Simulation summary

1. Ti2ZnAl (P4/mmm): SevenNet-0 (machine-learned potential) (remark: without LO-TO splitting) top optical phonon 313 cm-1
2. Sc2HfGa (P4/mmm): SevenNet-l3i5 (machine-learned potential) (remark: without LO-TO splitting) top optical phonon 178 cm-1
3. full-Heusler FeCo2Ge: GGA-PBEsol (remark: without LO-TO splitting) top optical phonon 252 cm-1
4. RbInBr6 (P1): r²SCAN (remark: without LO-TO splitting) top optical phonon 239 cm-1
5. Sc2RuIr (P4/mmm): HSE (remark: without LO-TO splitting) top optical phonon 346 cm-1
6. AgCu2 (P6_3/mmc): GGA-PBEsol (remark: without LO-TO splitting) top optical phonon 233 cm-1
7. ordered Cd0.25Zn0.75Se0.5Te0.5 (R3m), ε = +2.25% along [11-20], all other strain components zero: PET-OMat-S (machine-learned potential) (remark: without LO-TO splitting) top optical phonon 207 cm-1
8. ordered LaTa0.5Nb1.5Ru2 (C222): GGA-PBEsol (remark: without LO-TO splitting) top optical phonon 258 cm-1
9. Ta2Se3 (P2_1/m), -3% biaxial strain parallel to (010): HSE (remark: without LO-TO splitting) top optical phonon 295 cm-1
10. WAl5 (R32), +2.4% uniaxial strain along [1-100]: HISS (remark: without LO-TO splitting) top optical phonon 421 cm-1
11. ordered Mg0.5Hg0.5Te (P-4m2), +0.5% biaxial strain parallel to (001): PET-OMat-S+D3(BJ) (machine-learned potential) (remark: without LO-TO splitting) top optical phonon 252 cm-1
12. BaCaAs2 (P-6m2): SG4 (remark: without LO-TO splitting) top optical phonon 223 cm-1
13. Y2CoRu3P4 (C222): r²SCAN (remark: without LO-TO splitting) top optical phonon 420 cm-1
14. B4PAs2Sb (Pmm2), -0.5% biaxial strain parallel to (100): r²SCAN (remark: without LO-TO splitting) top optical phonon 738 cm-1
15. WCo3Al2 (P4/mmm), +1.5% biaxial strain in the (001) plane: r²SCAN (remark: without LO-TO splitting) top optical phonon 401 cm-1
16. GeSe2 (Pa-3): GGA-PBEsol (remark: without LO-TO splitting) top optical phonon 232 cm-1